DFT results

Task: estimate the DFT-r2SCAN result for the substitutional Mn-F pair (both on Cu sites) in Cu in Fm-3m (supercell of 108 sites, pair 4.59 Å apart on sites 4.37 Å apart, no host atom adjacent to both).
Answer: excess relaxation volume of the pair over the two separated defects combined 0.0 Å^3, largest displacement among the host lattice atoms 0.06 Å, QTAIM atomic charge q(Mn) 0.72 e, nearest Mn–Cu separation 2.55 Å, Mn off-site displacement 0.01 Å and QTAIM atomic charge q(F) -0.75 e

Q: What does DFT-r2SCAN give for the Ru-N pair (Ru on Mo's site and interstitial N) in Mo in Im-3m (108-site supercell, 1.93 Å apart, sharing no host neighbours, N beside 5 Mo)?
A: The excess relaxation volume of the pair over the two separated defects combined is -0.5 Å^3, the largest displacement among the host lattice atoms is 0.36 Å, the QTAIM atomic charge q(Ru) is -0.55 e, the nearest Ru–Mo separation is 2.58 Å, the Ru off-site displacement is 0.40 Å and the QTAIM atomic charge q(N) is -1.43 e.

Q: What does DFT-r2SCAN give for the substitutional Al-Ti pair (both on Ru sites) in Ru in P6_3/mmc (separated by 2.77 Å, their lattice sites by 2.65 Å, 4 host atoms adjacent to both, 96-site supercell)?
A: The excess relaxation volume of the pair over the two separated defects combined is 0.1 Å^3, the largest displacement among the host lattice atoms is 0.03 Å, the QTAIM atomic charge q(Al) is 1.91 e, the nearest Al–Ru separation is 2.63 Å, the Al off-site displacement is 0.06 Å and the QTAIM atomic charge q(Ti) is 1.41 e.

Task: estimate the DFT-r2SCAN result for the As–O complex, with As substituting for Si and O sitting off-center in the Ni vacancy, in NiSi in Pnma (MnP prototype, 96-site cell, pair distance d = 4.28 Å vs 3.93 Å between their ideal sites, no host neighbors in common, O 3-fold coordinated by Si).
Answer: excess relaxation volume of the pair over the two separated defects combined -0.1 Å^3, largest displacement among the host lattice atoms 0.33 Å, QTAIM atomic charge q(As) -0.09 e, nearest As–Ni separation 2.27 Å, As off-site displacement 0.07 Å and QTAIM atomic charge q(O) -1.73 e